formula & symmetry & method & energy spacing of the two uppermost valence bands [eV] \\
\hline
CsPdPS4 & I4/mcm, no. 140 & r²SCAN+rVV10 & 0.20 \\
K2MgSnPo4 & I-42m, no. 121 & r²SCAN+rVV10 & 0.00 \\